Computed values

Formula & Space group & Theory & Refractive index (589 nm, nearly ⊥ bc plane) & Refractive index at 5° from [001] at a wavelength of 589 nm & Real part of the refractive index for E ∥ b at 589 nm \\
\hline
BaNp(PO$_4$)$_2$ & C2/c, No. 15 & r2SCAN shifted to the HSE06 gap & 1.77 & 1.80 & 1.81 \\